Simulation summary

Formula, Space group, Method, Volume [Å³ per atom]
ScCu2AlO4, C2/m, DFT-PBEsol, 11.3
Ru2FePb, Fm-3m, SevenNet-l3i5 (machine-learned potential), 15.5